Calculated properties

At the RPBE on rescaled rev-vdW-DF2 geometries level, outward transport of sulfur atoms at the NbSi$_2$ (10$\bar{1}$2) facet terminated by silicon (1.0 S atoms/nm², from its most stable site up to 2.15 Å deep to that on the surface) (remark: not checked against measurements; a host atom moved far off its site; metastable, as a structure with a displaced host atom lies over 1 eV lower; a lower route may have been missed; the saddle leads to a state with a displaced host atom) shows an overall barrier (without zero-point energy) of 0.22 eV.